According to DFT-r2SCAN, hexagonal NbHS<sub>2</sub> [P6<sub>3</sub>/mmc, no. 194] has a total magnetic moment per atom of 0.00 μ_B/atom.
According to DFT-r2SCAN, hexagonal CaAuBi [P-62m, no. 189] has a total magnetic moment per atom of 0.00 μ_B/atom.